Calculated properties

Calculations on oxygen vacancy (V_O) close to the interface between amorphous Al$_{2}$O$_{3}$ and amorphous InGa$_{3}$Zn$_{2}$O$_{8}$ (5.1 Å into the amorphous Al2O3 from interface 2, total charge 0, reaction: the O vacancy + H2 → 2 H on its cations) with r2SCAN meta-GGA (remark: one path at one site in one model; the reactants have a lower arrangement; not checked against measurements) yield a formation energy of the initial state from the neutral site and gas-phase H$_{2}$ of 0.57 eV. Calculations on gaseous Pd(O2CH)2 (name: bis(formato)palladium) with ωB97M-V//ωB97X-D3(BJ) (remark: not checked against measurements; spin-contaminated) yield an E(neutral) − E(anion) at the anion's equilibrium geometry of 3.77 eV. With RPBE on rescaled rev-vdW-DF2 geometries, we obtain for Mo(100) with one Mo atom 4.6 Å below the surface replaced by Ta (remark: the same calculation in rev-vdW-DF2 missed its lab check on pure metals) a ΔE$_{sub}$ (Ta from Ta(s), Mo to Mo(s)) of -0.32 eV. Calculations on an isolated slab with 8 metal-atom layers built from bulk P21/c Hf$_{0.5}$Zr$_{0.5}$O$_{2}$ in the (011) orientation (interleaved Hf and Zr planes, each face modified by 2 replacement(s) of one O with 2 F per 38 Å² cell) with r2SCAN+rVV10 (remark: not checked against measurements) yield an average bond length in cation layer 1 from the surface (averaged over both surfaces) of 2.059 angstrom, an average bond length in cation layer 2 from the surface (averaged over both surfaces) of 2.120 angstrom, an average bond length in cation layer 3 from the surface (averaged over both surfaces) of 2.130 angstrom and an average bond length in cation layer 4 from the surface (averaged over both surfaces) of 2.131 angstrom.